PBEsol+D3(BJ)-ATM predicts that In3P2As (space group P3m1) has a formation energy per atom of -0.14 eV atom⁻¹.